DFT results

## InAlSn2O6 [No. 146], -1% biaxial strain parallel to (0001)
PET-OMat-S+D3(BJ) (machine-learned potential) results
strain-induced change in total energy: 2.283 meV atom⁻¹
mean in-plane normal stress in the tension-positive convention: -2.952 GPa